Formula, Space group, Case, Theory, Result, lab value
Ruddlesden-Popper strontium orthotitanate, -, -, r²SCAN, ρ 5.01 g/cm3; decomposition energy (negative if stable) -11 meV per atom; atomisation energy per atom 6.15 eV/atom, density = 4.7 g/cm³
NbSi, Pnma, -, r²SCAN, rigidity modulus 102 GPa; modulus of elasticity 261 GPa, -
Rb₂Sr₃I₈, C2/m, -, HSE, "computed smallest direct band-gap energy E_g,dir 5.05 eV", -
Ag₂ZnSiTe₄, I-4, -, r2SCAN+rVV10, rigidity modulus 17 GPa; modulus of elasticity 46 GPa, -
AgMg2AlSe4, Pmn21, (010) surface, r²SCAN, E_surf 0.4 J m-2, -
PbSe₃, P2₁/m, -, r2SCAN+rVV10, ΔE_f -0.2 eV/atom, -
ilmenite-type zinc metatitanate, R-3, (0001) slab, r²SCAN, E_surf 0.7 J m-2, -
ScPd₇, Fm-3m, -, r²SCAN, ρ 10.72 g/cm3; decomposition energy (negative if stable) 13 meV per atom; atomisation energy per atom 4.54 eV/atom; DOS at the Fermi level 0.90 per eV per atom, -
Fe₅Pt₄, I4/mmm, -, r²SCAN, B_0 208 GPa, -
Ba₂(BO₃)Br, P-3m1, -, derived from diffusion Monte Carlo on cohesion (with LDA's fixed nodes) and from the RPA on formation and cohesion (on r2SCAN's orbitals), RPA underestimate of E_coh 0.28 eV/atom, -
CuCrO₂ (cuprous chromite), P6₃/mmc, -, r2SCAN+U, ρ 5.60 g/cm3; decomposition energy (negative if stable) -59 meV per atom, -
CsCuO2, Cmcm, -, r²SCAN, ΔE_f -1.1 eV/atom, -